amorphous InGaZnO₄ with a low mass density of 4.75 g cm⁻³, In atom (neighbours O at 2.08, 2.15, 2.18, 2.27 and 2.34 Å; H at 1.88 Å; nearest metal Ga at 2.97 Å; 1.88 Å from the defect) at interstitial H (charge -1; as H on metal; nearest metals In at 1.9 Å, In at 2.1 Å, In at 2.8 Å, In at 2.8 Å and Zn at 2.9 Å) / LAK on r2SCAN geometries (remark: such values missed their lab check, which had only other elements; a learned potential made the glass; the structure isn't a minimum in HSE06; usually not the lowest form at this charge) / ¹¹⁵In nuclear quadrupole coupling constant (C_Q): -115 MHz / ηQ: 0.68